CaCrO4 (I41/amd)
functional: DFT (r2SCAN)
lattice constant a: 7.260 Å
lattice constant c: 6.279 Å
density: 3.133 g/cm³
mean distance to the nearest neighbour: 1.776 Å
mean distance from Cr to its 4 nearest neighbours: 1.654 Å
measured: a = 7.25, c = 6.34 Å (ZrSiO4 type), density = 3.12 g/cm³

GaAlO3 (P1)
functional: DFT-PBE
lattice constant a: 3.011 Å
lattice constant b: 5.793 Å
lattice constant c: 6.276 Å

SnSiO4 (Cmmm), F substituting for O (next to 1 Si), under +0.8% of biaxial strain in the (001) plane ({001} on the underlying tetragonal axes), 6.25% F
functional: DFT-PBEsol
lattice constant a: 6.329 Å
lattice constant b: 6.487 Å
lattice constant c: 2.977 Å
mean distance from the doped site to its nearest neighbour: 1.751 Å
change in volume per atom: 1.254 %

TaN, (10-10) film, about 8 Å thick
functional: DFT-PBE
lattice constant a: 2.922 Å
lattice constant b: 5.232 Å
mean distance to the nearest neighbour: 2.095 Å
height between the outermost atoms: 5.632 Å

ordered In0.5Al0.5P0.5As0.5 (R3m)
functional: DFT-PBEsol
lattice constant a: 4.090 Å
lattice constant c: 19.97 Å
density: 4.266 g/cm³
mean distance to the nearest neighbour: 2.431 Å
shortest distance between two atoms: 2.357 Å

CdZn5S3Se3 (P3m1), Ga at the Zn position (site 3 of 5), with 20% gallium
functional: DFT (r2SCAN)
lattice constant a: 4.029 Å
lattice constant c: 19.42 Å
mean distance from the doped site to its 4 nearest neighbours: 2.438 Å
change in volume per atom: 3.306 %

ZrWSe2Te2 (P3m1), vanadium at the Zr position, substituted fraction x = 1/4
functional: rev-vdW-DF2
lattice constant a: 3.532 Å
lattice constant c: 13.60 Å
mean distance from the doped site to its 6 nearest neighbours: 2.663 Å
change in volume per atom: -2.169 %

Pb2AlNbO6 (P4/mmm)
functional: DFT-PBEsol
lattice constant a: 3.943 Å
lattice constant c: 7.800 Å
density: 8.632 g/cm³
mean distance to the nearest neighbour: 2.082 Å
mean distance from Nb to its 6 nearest neighbours: 1.974 Å

cubic perovskite CaNiH3, Pb at the Ca position, substituted fraction x = 1/8
functional: DFT-PBEsol
lattice constant a: 3.494 Å
mean distance from the doped site to its 12 nearest neighbours: 2.594 Å
change in volume per atom: 1.075 %

ScSi2NbO8 (I-4m2), Ge at the Si position (site 1 of 2), substituted fraction x = 1/6
functional: DFT (r2SCAN)
lattice constant a: 6.514 Å
lattice constant c: 5.970 Å
mean distance from the doped site to its 4 nearest neighbours: 1.727 Å
change in volume per atom: 1.412 %

ordered Mg0.25Cd0.25Zn0.5O (P3m1)
functional: DFT-PBEsol
lattice constant a: 3.311 Å
lattice constant c: 10.82 Å
density: 5.358 g/cm³
mean distance to the nearest neighbour: 1.990 Å
shortest distance between two atoms: 1.958 Å

FeTeSe (Pmn21), Mn substituting for Fe, 25% Mn
functional: DFT-PBE
lattice constant a: 3.745 Å
lattice constant b: 5.075 Å
lattice constant c: 6.067 Å
mean distance from the doped site to its 6 nearest neighbours: 2.502 Å
change in volume per atom: 1.331 %